Computed values

Crystal & Space group & System & Method & Outward displacement from the bulk site [Å] & Lateral displacement from the bulk site [Å] & Bader charge [e] & Shortest Co-Co distance [Å] & Atomic magnetic moment [μB] \\
\hline
hexagonal Co (cobalt) & P6₃/mmc, #194 & (11-20) surface plane, 16.0 Å slab, relaxed in the 1×1 cell, cut between atomic planes 1.23 Å apart, for the outermost Co atom & PBEsol & -0.09 & 0.04 & 0.03 & 2.366 & 1.90 \\